According to r2SCAN+U+rVV10, CsRb2Cu2Cl6 (C2/m) has a local magnetic moment on Cu of 0.32 μ_B.

According to r2SCAN meta-GGA, cubic PaCdF6 (Fm-3m) has a local magnetic moment on Pa of 0.80 μ_B.

At the r2SCAN+U level, rhombohedral Cr2GaCoO6 (R3) shows a local magnetic moment on Co of 0.15 μ_B.

At the r2SCAN+rVV10 level, orthorhombic ordered Sr1.5Ca0.5Sb (Ibam) shows a local magnetic moment on Ca of 0.26 μ_B and a local magnetic moment on Sb of 0.03 μ_B.

According to r2SCAN+U, monoclinic AmMn4LaCa2O12 (Pm) has a local magnetic moment on Am of 5.32 μ_B.

At the r2SCAN+rVV10 level, CsK2PtO2 (Pnnm) shows a local magnetic moment on Pt of 0.40 μ_B and a local magnetic moment on O of 0.21 μ_B.

According to r2SCAN meta-GGA, triclinic MnNpO6H2 (P-1) has a local magnetic moment on Mn of 3.13 μ_B and a local magnetic moment on Np of 0.34 μ_B.

At the r2SCAN meta-GGA level, rhombohedral Os2FeBa4O12 (R-3m) shows a local magnetic moment on Fe of 3.84 μ_B and a local magnetic moment on Os of -0.55 μ_B.

At the r2SCAN meta-GGA level, tetragonal RhAgBa2O6 (I4/m) shows a local magnetic moment on Ag of 0.18 μ_B and a local magnetic moment on Rh of 1.23 μ_B.

At the r2SCAN meta-GGA level, cubic Al8Ir4V3 (Pm-3m) shows a local magnetic moment on V of 2.09 μ_B.

At the r2SCAN+rVV10 level, triclinic PdLiH2F8 (P-1) shows a local magnetic moment on Pd of 0.35 μ_B.

At the r2SCAN meta-GGA level, cubic AlCo4Hf (F-43m) shows a local magnetic moment on Hf of -0.29 μ_B and a local magnetic moment on Co of 1.53 μ_B.